Calculations on Ba3P2Te6 (R-3c, no. 167) with r2SCAN yield an elastic shear modulus of 5 GPa and a Young's modulus E of 14 GPa.
With r2SCAN, we obtain for double perovskite Ba2MgWO6 (Fm-3m, no. 225) an elastic shear modulus of 83 GPa and a Young's modulus E of 206 GPa.
Calculations on Na2La2Ag(BO3)3 (Ima2, no. 46) with r2SCAN yield an elastic shear modulus of 36 GPa and a Young's modulus E of 94 GPa.
With r2SCAN+rVV10, we obtain for Be3WN4 (Pmn21) an elastic shear modulus of 116 GPa and a Young's modulus E of 291 GPa.